1. tetragonal C4H8I4Sn [#114], ε_biax = +1% in the (110) plane: HSE06+D3 calculated direct band gap 4.245 eV
2. orthorhombic CoPS [#29]: HSE calculated direct band gap 2.536 eV, median photon energy of the optical transitions 5.009 eV
3. tetragonal Al2ZnSiN4 [#121]: r²SCAN calculated direct band gap 4.073 eV
4. h-BN-type ZnO: PBEsol+SOC calculated direct band gap 0.914 eV [experimental value: ZnO (wurtzite, P63mc): band gap 3.4 eV (300 K)]
5. orthorhombic ScSeCl [#59]: r²SCAN+D3(BJ) calculated direct band gap 1.770 eV
6. triclinic C48H20Cl4 [#2]: rVV10 calculated direct band gap 2.084 eV
7. orthorhombic ReRb3O4 [#44], under uniaxial strain of +2.4% in the [001] direction: GGA-PBEsol calculated direct band gap 1.845 eV
8. rhombohedral ordered GeS0.2Te0.8 [#166]: HSE calculated direct band gap 0.444 eV
9. cubic perovskite BaSiO3 [#221]: HSE calculated direct band gap 3.304 eV
10. trigonal Pb6Se5Te [#164]: rMS-RPBEl calculated direct band gap 0.546 eV
11. monoclinic Zr2Hf2S5Se3 [#6]: HSE06+D3 calculated direct band gap 1.289 eV
12. triclinic C12H12N2O2 [#2], at a pressure of 3 GPa: rVV10 calculated direct band gap 0.209 eV